Compound & Space group & Case & Theory & Remark & Result \\
\hline
β-Ga2O3 & C2/m & Zn on Ga's site next to Zn on Ga's site, charge -1, spin 1/2, on the Ga site with 4 O at a mean 1.84 Å and the Ga site with 4 O at a mean 1.84 Å, about Cs symmetry, nucleus: Ga with 6 O at 1.95 to 2.02 Å, 3.46 Å from the atom with the most spin & r²SCAN on HSE06 geometries & - & nuclear quadrupole coupling constant (NQCC) of gallium-69 -11.6 MHz; site spin magnetisation (Voronoi-cell integration) -0.001 electrons \\
wurtzite GaN & P63mc & Fe on Ga's site next to interstitial N, charge 0, spin 2, about Cs symmetry, nucleus: Ga with 4 N at 1.92 to 1.93 Å, 3.34 Å from the atom with the most spin, mean of 2 alike & r²SCAN on HSE06 geometries & - & nuclear quadrupole coupling constant (NQCC) of gallium-69 17.5 MHz; site spin magnetisation (Voronoi-cell integration) 0.009 electrons \\
wurtzite AlN & - & C–Ga defect pair ($\mathrm{C_{N}}$–$\mathrm{Ga_{Al}}$), charge +1, spin 1, about C1 symmetry, nucleus: Ga with 3 N at 1.90 to 1.94 Å and 1 C at 2.00 Å, part of the defect, 2.0 Å from the atom with the most spin & DD-PBE0 on HSE06 geometries & - & nuclear quadrupole coupling constant (NQCC) of gallium-69 -15.1 MHz; site spin magnetisation (Voronoi-cell integration) 0.024 electrons \\
InGaZnO4 & P2/m & Sn on Ga's site next to Zn on Ga's site, Ga and Zn ordered in rows, charge +1, spin 1/2, about C1 symmetry, nucleus: Ga with 5 O at 1.85 to 2.15 Å, 1.94 Å from the atom with the most spin & r²SCAN on HSE06 geometries & - & nuclear quadrupole coupling constant (NQCC) of gallium-69 14.5 MHz; site spin magnetisation (Voronoi-cell integration) -0.008 electrons \\
quartz (SiO$_{2}$) & P3$_{2}$21 & Ga–Cu defect pair ($\mathrm{Ga_{Si}}$–$\mathrm{Cu_{i}}$), charge -1, spin 1/2, about C1 symmetry, nucleus: Ga with 4 O at 1.77 to 1.85 Å, part of the defect, 2.82 Å from the atom with the most spin & r²SCAN on HSE06 geometries & this charge is never the stable one & nuclear quadrupole coupling constant (NQCC) of gallium-69 25.6 MHz; site spin magnetisation (Voronoi-cell integration) 0.002 electrons \\
monoclinic ZrO$_{2}$ & P2$_{1}$/c & C–Ga defect pair ($\mathrm{C_{O}}$–$\mathrm{Ga_{Zr}}$), charge +2, spin 1/2, on the O site with 3 Zr at a mean 2.09 Å, about C1 symmetry, nucleus: Ga with 1 C at 1.90 Å and 4 O at 1.93 to 2.04 Å, part of the defect, 1.9 Å from the atom with the most spin & HSE & - & nuclear quadrupole coupling constant (NQCC) of gallium-69 -29.1 MHz; electric field gradient asymmetry parameter 0.79; site spin magnetisation (Voronoi-cell integration) 0.033 electrons; spin-up minus spin-down s occupation in the atom's PAW sphere 0.016 electrons; p-orbital spin population in the atom's PAW sphere 0.015 electrons; N$_{d}$↑ − N$_{d}$↓ in the atom's PAW sphere 0.008 electrons \\